Simulation summary

## ordered GeSe<sub>0.25</sub>Te<sub>0.125</sub>S<sub>0.625</sub> (Cm, #8)
GW (G₀W₀@HSE06) results
remark: doubtful
calculated electronic band gap: 0.44 eV